Calculated properties

## diamond cubic elemental silicon, N–vacancy pair, charge 0, spin 1/2, about Cs symmetry, nucleus: Si with 4 Si at 2.36 Å, 5.92 Å from the atom with the most spin, mean of 2 alike
r2SCAN on HSE06 geometries results
remark: the isotropic part lacks core polarization
²⁹Si a_iso: -13.4 MHz
anisotropic HF interaction constant b for ²⁹Si (defined by A∥ = a + 2b): -2.06 MHz